First-principles data

Within PBEsol, BaO8SrW2 in I-4 is found to have a mean electronic relative permittivity of 3.585, a long-wavelength refractive index (mean over directions) of 1.893 and a birefringence (extraordinary less ordinary index) of 0.007.

As measured, unstrained O3SrTi (Pm-3m) has an electronic permittivity of 6.2 (from n squared). As measured, unstrained O3SrTi (cubic, Pm-3m) has a refractive index of 2.41 (298 K). O3SrTi in Pnma (using the CaTiO3 cell parameters) was studied in PBEsol, where its mean electronic relative permittivity equals 6.232 and its long-wavelength refractive index (mean over directions) equals 2.496.

Within EV93, AuCsPRb in Ama2 (remark: doubtful) is found to have a mean electronic relative permittivity of 5.990 and a long-wavelength refractive index (mean over directions) of 2.447.

Within PBEsol, BaCaSr3Te5 in Cm is found to have a mean electronic relative permittivity of 6.391 and a long-wavelength refractive index (mean over directions) of 2.528.